Simulation summary

According to DFT-HSE06, the (11-2) face of copper gallium aluminum selenide (Cu3GaAl2Se6) (C2, No. 5) (terminated by 3 Cu, with 3 Se, 3 Cu, 3 Se and Ga2Al beneath, from the bulk band edges) has an electron affinity of 3.77 eV.

According to DFT-r2SCAN, the (010) surface of CuB4O7 (Cmcm) (ending in O over 2 B (out of B2O4), Cu, 4 O (out of B2O4) and 2 O, from the bulk band edges) has an electron affinity of 4.65 eV.

At the r2SCAN+U level, the (100) CsCoCl3·2H2O surface (Pcca, No. 54) (CsCl-terminated, with H beneath, from the bulk band edges) shows an electron affinity of 2.53 eV.

At the DFT-HSE06 level, the (011) face of technetium phosphide (TcP3) (Pnma, No. 62) (P-terminated, with TcP2 beneath, from the bulk band edges) shows an electron affinity of 4.13 eV.